Compound & Symmetry & Case & Theory & Remark & Result \\
\hline
Zr3Ag4Zn2 & Cccm, No. 66 & - & r2SCAN meta-GGA & - & shear modulus 53 GPa; elastic modulus (E) 137 GPa \\
Cu2MgSiSe4 & Pmn21 & - & r²SCAN+rVV10 & - & shear modulus 25 GPa; elastic modulus (E) 67 GPa \\
Sr4Pt3Cu & Pmm2 & - & r²SCAN+rVV10 & - & ρ 7.91 g/cm³; E_compound − E_competing phases 23 meV per atom; cohesive energy (E_coh) 4.46 eV/atom; density of states at the Fermi level 0.28 per eV per atom \\
TlAgTiTe3 & P2_1/m, No. 11 & - & r²SCAN+rVV10 & - & cell volume per atom 28 A^3/atom \\
Fe3GaSi2 & P-3m1, No. 164 & (10-12)-oriented surface, no spin & r2SCAN meta-GGA & - & surface energy 2.1 J/m² \\
Sc7Pt2Te2 & Imm2, No. 44 & - & r²SCAN+rVV10 & - & cell volume per atom 22 A^3/atom \\
Bi24OsSb7S48 & P1, No. 1 & - & r²SCAN+rVV10 & the magnetic order is undecided & largest atomic magnetic moment 0.46 μB; saturation magnetization 0.01 T; FM stabilisation energy against the most favourable competing order 0.0 meV per magnetic atom \\
Sr2Pt6Al & C2/m, No. 12 & - & r²SCAN+rVV10 & - & cell volume per atom 19 A^3/atom \\
Al4SnO7 & C2/c, No. 15 & - & HSE06 hybrid DFT & - & computed band gap 4.0 eV \\
Sc4Bi2O & I4/mmm, No. 139 & - & r2SCAN meta-GGA & - & computed band gap 0.0 eV \\
Y5Pd2Te2 & Cmce, No. 64 & - & GGA-PBEsol & - & cell volume per atom 25 A^3/atom \\
Mg3Te2Se & Cmc2_1, No. 36 & - & HSE06 hybrid DFT & - & computed lowest direct bandgap 3.31 eV; computed electronic band gap E_g with SOC included 3.07 eV; ρ 3.62 g/cm³; E_compound − E_competing phases 8 meV per atom \\
Ag2Te2Se & R-3m, No. 166 & (11-1)-oriented surface & r²SCAN+rVV10 & - & surface energy 0.5 J/m² \\
TaPt4 & I4/m, No. 87 & - & r²SCAN+rVV10 & - & cell volume per atom 15 A^3/atom \\
BaAl4O7 & Pnma & - & r2SCAN meta-GGA & - & shear modulus 35 GPa; elastic modulus (E) 81 GPa \\
platinum monoboride & R-3m, No. 166 & (0001)-oriented surface & GGA-PBEsol & - & work function Φ 5.1 eV \\
Cd2TeSe & P-4m2, No. 115 & substitutional As on the Se site (AsSe) & the study of a defect (r²SCAN+rVV10, along one configuration coordinate) & - & full width at half maximum of the defect emission at 300 K 0.27 eV; defect Huang-Rhys factor S 15.9 \\
BaMgO2 & P3_121, No. 152 & - & r2SCAN meta-GGA & no self-trapped carrier was found & electron self-trapping energy 0.00 eV \\
Zr5Hg4 & P63/mcm & - & r2SCAN meta-GGA & - & ρ 10.66 g/cm³; E_compound − E_competing phases 28 meV per atom; cohesive energy (E_coh) 3.58 eV/atom; density of states at the Fermi level 0.38 per eV per atom \\
GdBN2 & R-3c, No. 167 & - & r²SCAN+rVV10 & - & effective mass of electrons 0.64 m_0 \\
TbTcAl & Imma, No. 74 & - & r2SCAN meta-GGA & - & cell volume per atom 19 A^3/atom \\
ZnSc2O4 spinel & - & (100)-oriented surface & r2SCAN meta-GGA & - & ionisation energy 5.7 eV \\
Nb3Se3S & P6_3/m, No. 176 & - & r2SCAN meta-GGA & - & enthalpy of formation -1.1 eV/atom \\
SrCa2Pt & Cmcm, No. 63 & - & r²SCAN+rVV10 & - & ρ 4.66 g/cm³; E_compound − E_competing phases 28 meV per atom; cohesive energy (E_coh) 3.70 eV/atom; density of states at the Fermi level 0.41 per eV per atom \\